Computed values

When a (010)-oriented Zn6Ni5Ir surface [Cmmm, no. 65] (12.2 Å film) is calculated with LDA (remark: doubtful: it includes the strain energy of another functional's geometry), the γ_surf is 2.5 J/m2.